Calculated properties

DFT-r2SCAN gives RbFe2O4 (space group P6322) a volume of 17 A^3/atom.